First-principles data

Crystal & Symmetry & Case & Functional & Remark & Result \\
\hline
Au adatom on a freestanding 2H-WS$_{2}$ monolayer & - & - & rev-vdW-DF2 & - & most stable charge with Fermi level in mid gap 0.00 e \\
WHF⁻ formation by electron attachment to gas-phase WHF$_{2}$ with loss of a neutral fluorine atom & - & - & PBE0-D3(BJ)//ωB97X-D3(BJ) & not checked against measurements; a ground state's spin is unsure & thermochemical threshold energy at 0 K 4.75 eV \\
Cl/Si(001)-(2×1) with rebonded SB-type steps & - & reaction GeH4(g) + Cl* → H* + GeH3Cl(g) (exchange with a surface group; the two bonds swap partners) at a surface Si atom that is rebonded to a step, A = 4.73 nm² per surface cell & r2SCAN+rVV10 & not checked against measurements & activation barrier (from the adsorbed state) 1.65 eV; transition-state energy (relative to the separated reactants) 1.40 eV; reverse barrier (from the adsorbed products) 1.30 eV; overall barrier (largest rise from any state to a later one, desorption included) 1.65 eV \\
gaseous Fe(PF3)2 & - & name: bis(trifluorophosphine)iron & ωB97M-V without VV10//ωB97X-D3(BJ) & - & dipole moment 4.43 D \\
wurtzite AlN with 27.1% Sc on the cation sublattice & - & fully relaxed, single Al$_{35}$Sc$_{13}$N$_{48}$ SQS & r2SCAN+rVV10 & - & lattice constant a 3.229 Å; lattice constant c 5.007 Å \\
CaZrO$_{3}$ perovskite & - & (111) epilayer with +2% biaxial strain, sp. gr. P21/c, pseudocubic a ≤ b ≤ c & PBEsol & the same calculation in PBEsol on the r2SCAN+rVV10 structure missed its lab check & optical permittivity along a 4.71; optical permittivity along b 4.71; optical permittivity along c 4.65 \\
stack of MoS2, WS2 and WS2 (bottom to top) in AbA BaB CbC stacking & - & stacking listed bottom to top, anions in uppercase, layers strained to a common in-plane lattice constant & LDA & not checked against measurements & spacing between the facing atomic planes of layers 1 and 2 (from the bottom) 2.931 Å; spacing between the facing atomic planes of layers 2 and 3 (from the bottom) 2.942 Å \\
Si$_{2}$H$_{6}$(ads) → SiH$_{3}$SiH$_{2}$(ads) + H(ads) on Rh(111) at a Si precoverage of 9.9 nm⁻² & - & in-plane cell area 1.01 nm² & rev-vdW-DF2 & - & Si-H distance in the transition state (breaking bond) 1.66 Å; magnitude of the transition state's imaginary frequency (rigid slab) 217 cm-1; net Bader charge on the adsorbate in the transition state -0.13 e; zero-point correction to the forward barrier -0.08 eV \\
RhO⁻ formation by electron attachment to gas-phase RhOCl with loss of a neutral chlorine atom & - & - & B2GP-PLYP-D3(BJ)//ωB97X-D3(BJ) & not checked against measurements & thermochemical threshold energy at 0 K 1.81 eV \\
amorphous InGaZnO$_{4}$ generated with a cooling rate of 3 K/ps & - & O atom (bonded to 2 In and 1 Ga; 3.66 Å from the defect) at an O vacancy holding two H (charge +2; as one H on metal and a hydroxyl; the missing O was bonded to 2 In and 1 Zn; nearest metals In at 2.1 Å, Zn at 2.1 Å, In at 2.2 Å, Ga at 2.9 Å and Zn at 3.4 Å) & r2SCAN & such values missed their lab check; a learned potential made the glass & quadrupole coupling C_Q of ¹⁷O 5.39 MHz; field-gradient asymmetry η 0.41 \\
the gas-phase dissociative ionization e⁻ + HfCl2(OEt) → HfCl2⁺ + OEt + 2 e⁻ & - & - & B2GP-PLYP-D3(BJ)//ωB97X-D3(BJ) & not checked against measurements; a structure keeps a stray imaginary mode & thermochemical threshold energy at 0 K 12.84 eV \\
H$_{2}$(ads) → 2 H(ads) on Mo(110) covered with 4.5 N(CH$_{3}$)$_{2}$ nm⁻² & - & in-plane cell area 1.12 nm² & rev-vdW-DF2 & not checked against measurements; it may split as it lands & reaction energy (each species adsorbed separately) -1.36 eV \\
a-InGaZnO (In:Ga:Zn = 2:1:2) & - & H atom (neighbours In at 1.83 Å (which has 4 O), In at 2.10 Å (4 O); nearest O at 2.75 and 2.87 Å) at an O vacancy holding one H (charge +1; as H on metal; the missing O was bonded to 3 In; nearest metals In at 2.1 Å, In at 2.1 Å, In at 2.6 Å, In at 3.3 Å and Zn at 3.5 Å) & HSE06 on r2SCAN geometries & such values missed their lab check, which had only other elements; a learned potential made the glass & quadrupole coupling C_Q of ²H 0.057 MHz; field-gradient asymmetry η 0.17 \\
α-cristobalite SiO$_{2}$(101) with 4.9 Q³ silanols/nm² & - & Cl atom (in ClH2HfO2; bonded to Hf; accepting an H bond from O) of the adsorbed product of the step O-HfCl2(OH)* + H2O → O-HfCl(OH)2* + HCl (earlier: HfCl4 binds at O-H and loses Cl as HCl, then H2O replaces the grafted group's Cl with OH, releasing HCl), adsorbed at an areal density of 0.61/nm² & r2SCAN+rVV10 & the product may have lower forms & bond length Cl-Hf 2.41 Å; hydrogen-bond length from H to its acceptor (accepted from O) 2.24 Å; height above the adsorbate-free surface's top heavy atom 1.9 Å \\
MoSi2 & - & step along [3-31] on the (110) surface, C11b structure, unreconstructed, one layer high, from the vicinal (5 4 -3) surface with terraces 10.2 Å wide, mean over the Si atoms with 8 neighbours within 3.13 Å & PBEsol & - & outward displacement from the bulk site (normal to the vicinal surface) -0.03 Å; mean change in its bond lengths from the bulk -0.4 % \\
rutile TiO2 & P42/mnm & interstitial Al & HSE06 & this charge state isn't settled & distance from the Al atom to its nearest neighbour, O (charge +3) 1.77 Å; distance from the Al atom to its nearest neighbour, O (charge +2) 1.77 Å \\